## 4H-SiC (space group P63mc), Mg on Si's site next to O on C's site, 4H polytype, charge -1, Cs symmetry
PBEsol at r2SCAN's lattice results
⟨d(O–Si)⟩ over 2 Si neighbors of the defect O: 1.777 angstrom